DFT results

## single rhenium atom on free-standing graphene with a V6 hexavacancy (one ring), at its landing site
r²SCAN+rVV10 results
remark: the spin state depends on the k-mesh
Hirshfeld magnetic moment of Re: 3.36 Bohr magnetons
N↑ − N↓: 1 Bohr magnetons

## one Re atom on free-standing monolayer 1H-MoS2 with one Mo vacancy, where it lands
r²SCAN+rVV10 results
remark: the spin state depends on the k-mesh
Hirshfeld magnetic moment of Re: 0.24 Bohr magnetons
N↑ − N↓: 1 Bohr magnetons